Simulation summary

| crystal | space group | theory | radius of the exciton by the Wannier-Mott model [Å] | binding energy of the exciton by the Wannier-Mott model [eV] |
|---|---|---|---|---|
| CdSbS2Br | #12 | the Wannier-Mott model (on r2SCAN's masses and permittivity) | 11.0 | 0.088 |
| NaSbTe2 | R-3m | the Wannier-Mott model (on r2SCAN's masses and permittivity) | 24.6 | 0.023 |
| ordered Mg0.5Cd0.5S | #115 | the Wannier-Mott model (on r2SCAN's masses and permittivity) | 14.6 | 0.109 |
| Rb2Sn2O3 | #166 | the Wannier-Mott model (on r2SCAN's masses and permittivity) | 16.1 | 0.103 |
| Ca5As3H | #193 | the Wannier-Mott model (on r2SCAN's masses and permittivity) | 29.8 | 0.029 |
| B1 TlCl | - | the Wannier-Mott model (on r2SCAN's masses and permittivity) | 11.6 | 0.148 |
| K2Te3 | #71 | the Wannier-Mott model (on r2SCAN's masses and permittivity) | 15.4 | 0.057 |
| HgWO4 | #88 | the Wannier-Mott model (on r2SCAN's masses and permittivity) | 5.9 | 0.243 |
| CsAg3S2 | #12 | the Wannier-Mott model (on r2SCAN's masses and permittivity) | 18.8 | 0.061 |
| LiB6C | #38 | the Wannier-Mott model (on r2SCAN's masses and permittivity) | 17.8 | 0.057 |
| Ga4As2Se3 | Imm2 | the Wannier-Mott model (on r2SCAN's masses and permittivity) | 44.2 | 0.019 |
| BaTa2S4 | #19 | the Wannier-Mott model (on r2SCAN's masses and permittivity) | 20.3 | 0.033 |
| Hg2O | #152 | the Wannier-Mott model (on r2SCAN's masses and permittivity) | 62.2 | 0.011 |
| SnBrF | #129 | the Wannier-Mott model (on r2SCAN's masses and permittivity) | 10.6 | 0.117 |
| Cu2MgSiTe4 | #121 | the Wannier-Mott model (on r2SCAN's masses and permittivity) | 49.0 | 0.016 |
| defect chalcopyrite HgGa2Te4 | - | the Wannier-Mott model (on r2SCAN's masses and permittivity) | 68.1 | 0.011 |